Calculated properties

Al15 As1 Hf7 Mg1 O40 (Pm, no. 6) | r2SCAN0 | atomic volume 11.0 Å³ per atom
Pb1 Pt1 Tl1 (P4/mbm, no. 127) | r2SCAN+rVV10 | atomic volume 22.6 Å³ per atom
Nb4 S8 Tb1 (P63/mmc, no. 194) | r2SCAN | atomic volume 20.8 Å³ per atom
Al4 Fe1 Ni11 (I4/mmm, no. 139) | r2SCAN | atomic volume 11.1 Å³ per atom
LiCaYMg3N4 (P1) | r2SCAN+rVV10 | atomic volume 12.5 Å³ per atom
Ni1 Rh1 Ta1 (Ama2, no. 40) | r2SCAN | atomic volume 14.1 Å³ per atom
Zr10Te11 (R3m), no spin | r2SCAN | atomic volume 25.3 Å³ per atom
C12 Na1 Nb24 O8 (P-3m1, no. 164) | r2SCAN | atomic volume 13.7 Å³ per atom